Calculations on the gas-phase reaction HfPhCl3 → HfCl3 + Ph with r²SCAN-D4//PBE0-D3(BJ) (remark: not checked against measurements) yield a bond dissociation enthalpy at 298 K of 340.6 kJ/mol.
Calculations on the gas-phase reaction In(tfac)3 → In(tfac)2 + tfac (tfac: trifluoroacetylacetonato) with ωB97M-V//PBE0-D3(BJ) (remark: not checked against measurements) yield a bond dissociation enthalpy at 298 K of 378.9 kJ/mol, a Gibbs energy of reaction at 298 K and 1 bar of 314 kJ/mol, a Gibbs energy of reaction at 500 K and 1 bar of 267 kJ/mol and a Gibbs energy of reaction at 700 K and 1 bar of 221 kJ/mol.
With ωB97M(2)//PBE0-D3(BJ), we obtain for the gas-phase reaction AlMe2(OH) → AlMe2 + OH (remark: not checked against measurements) a bond dissociation enthalpy at 298 K of 550.2 kJ/mol.
With PBE0-D3(BJ), we obtain for the gas-phase reaction HfMeCl3 → HfMeCl2 + Cl (remark: not checked against measurements) a bond dissociation enthalpy at 298 K of 517.6 kJ/mol and a reaction entropy at 298 K and 1 bar of 154 J/(mol K).
With ωB97M(2)//PBE0-D3(BJ), we obtain for the gas-phase reaction AgCl(OH2) → AgCl + H2O (remark: not checked against measurements) a bond dissociation enthalpy at 298 K of 76.4 kJ/mol.
Calculations on the gas-phase reaction Cr(OAc)3 → Cr(OAc)2 + OAc with ωB97M(2)//PBE0-D3(BJ) (remark: not checked against measurements) yield a bond dissociation enthalpy at 298 K of 361.5 kJ/mol.
With PBE0-D3(BJ), we obtain for the gas-phase reaction BBr3(OMe2) → BBr3 + Me2O (remark: this method missed its lab check) a bond dissociation enthalpy at 298 K of 52.5 kJ/mol and a reaction entropy at 298 K and 1 bar of 163 J/(mol K).
With PBE0-D3(BJ), we obtain for the gas-phase reaction NbCl5(C2H4) → NbCl5 + C2H4 (remark: not checked against measurements) a bond dissociation enthalpy at 298 K of 24.7 kJ/mol and a reaction entropy at 298 K and 1 bar of 143 J/(mol K).
With ωB97M-V//PBE0-D3(BJ), we obtain for the gas-phase reaction Ta(NEt)H3 → Ta(NEt)H2 + H (remark: not checked against measurements) a bond dissociation enthalpy at 298 K of 335.9 kJ/mol, a Gibbs energy of reaction at 298 K and 1 bar of 301 kJ/mol, a Gibbs energy of reaction at 500 K and 1 bar of 276 kJ/mol and a Gibbs energy of reaction at 700 K and 1 bar of 252 kJ/mol.
With ωB97M-V//PBE0-D3(BJ), we obtain for the gas-phase reaction AuMe3(C2H4) → AuMe3 + C2H4 (remark: this method missed its lab check) a bond dissociation enthalpy at 298 K of 79.9 kJ/mol, a Gibbs energy of reaction at 298 K and 1 bar of 26 kJ/mol, a Gibbs energy of reaction at 500 K and 1 bar of -10 kJ/mol and a Gibbs energy of reaction at 700 K and 1 bar of -45 kJ/mol.
With ωB97M(2)//PBE0-D3(BJ), we obtain for the gas-phase reaction Ti(NMe2)3(NEt2) → Ti(NMe2)2(NEt2) + NMe2 (remark: not checked against measurements) a bond dissociation enthalpy at 298 K of 342.8 kJ/mol.
With ωB97M-V//PBE0-D3(BJ), we obtain for the gas-phase reaction BCl2Br → BCl2 + Br (remark: not checked against measurements) a bond dissociation enthalpy at 298 K of 415.1 kJ/mol, a Gibbs energy of reaction at 298 K and 1 bar of 375 kJ/mol, a Gibbs energy of reaction at 500 K and 1 bar of 348 kJ/mol and a Gibbs energy of reaction at 700 K and 1 bar of 321 kJ/mol.